First-principles data

formula  space group  case  theory  remark  result
PbSnGe2(11-20) surface  P3m1  thickness t = 6.7 Å  PBE+D3  -  specific surface energy 0.62 J/m²
dirubidium trisulfide(100) surface  Cmc21  thickness t = 11.0 Å  HSE06@PBE  -  ionization energy 5.20 eV
ZnMg5O6(010) surface  Cmmm  thickness t = 6.3 Å  HSE06  -  conduction band minimum below the vacuum level 1.69 eV
ordered Ga0.2Al0.8As(010) surface  Cm  thickness t = 8.0 Å  r²SCAN  -  ionization energy 5.58 eV
BN  P-6m2  neutral N vacancy (site 1 of 2), 36-atom cell  r2SCAN+rVV10  -  total spin magnetic moment of the cell 1 μB; highest spin magnetic moment among all atomic sites 0.103 μB
ordered Cs0.5K0.5  Pm-3m  -  SCAN  -  DOS within ~0.4 eV of EF 0.907 states/eV per atom
Cd3HgTe4  P-43m  -  r²SCAN  -  bulk modulus B 40 GPa
B4N3P  P3m1  -  PET-MAD-S 1.6 (machine-learned potential)  -  bulk modulus B 280 GPa
molybdenum(IV) sulfide  -  I_S center in a sheet, 4.17% I doping  WC  doubtful  vacuum work function 4.51 eV
PtVSi(110) surface  F-43m  thickness t = 10.3 Å  PBE  doubtful  specific surface energy 1.67 J/m²
In2Sc2YN5(010) surface  Imm2  thickness t = 9.2 Å  LDA  -  ionization energy 4.23 eV
SnLi(110) surface  P2/m  thickness t = 5.4 Å  LDA  doubtful: it includes the strain energy of another functional's geometry  specific surface energy 0.60 J/m²